{"formula": "magnesium dichloride (MgCl2)", "case": "2D sheet", "xc": "PBEsol", "CBM depth below vacuum [eV]": 2.99}
{"formula": "ordered Mg0.5Hg0.25Zn0.25Te", "sg": "C2, no. 5", "xc": "PBEsol+D3(BJ)", "atomic volume [Å³ per atom]": 30.9}
{"formula": "Pd6SiGe2", "sg": "P-6, no. 174", "xc": "PBE", "remark": "doubtful: it includes the strain energy of another functional's geometry", "mixing energy relative to Pd2Si and Pd2Ge in the P-62m structure [meV atom⁻¹]": 5.129}
{"formula": "ordered W0.5Mo0.5SSe", "sg": "Cm, no. 8", "case": "2D sheet, 1 monolayer", "xc": "PBE+D3(BJ)", "remark": "doubtful", "ionization potential [eV]": 5.27}
{"formula": "tantalum(V) oxide (Ta2O5)", "sg": "Cmmm, no. 65", "case": "(0 1 0)-oriented surface, 19.5 Å thick film", "lab value": "Ta2O5 (phase not stated): electron affinity = 3.3 eV", "xc": "PBEsol", "CBM depth below vacuum [eV]": 4.72}
{"formula": "MgGa2GeN4", "sg": "I-4, no. 82", "case": "silicon replacing gallium (site 2 of 2), 1 out of 10", "xc": "vdW-DF-cx", "calculated widest band gap in the vicinity of the Fermi level [eV]": 2.045, "calculated highest occupied to lowest unoccupied eigenvalue gap [eV]": 0.000}
{"formula": "magnesia (MgO)", "sg": "Fm-3m, no. 225", "case": "(0 0 1)-oriented surface, 12.6 Å thick film", "lab value": "surface energy = 1.2 J/m² ((001) face, extrapolated to 0 K)", "xc": "rigid-ion Morse (force field)", "surface formation energy [J m⁻²]": 1.11}
{"formula": "γ-gallium(II) selenide", "case": "neutral antisite gallium on the selenium sublattice (site 1 of 2), in-plane strain: +2% biaxial, plane: (0001), cell size: 28 atoms, μ_Se at the Se-rich limit", "xc": "r2SCAN+rVV10", "remark": "doubtful: it includes the strain energy of another functional's geometry", "E_f [eV]": 4.39}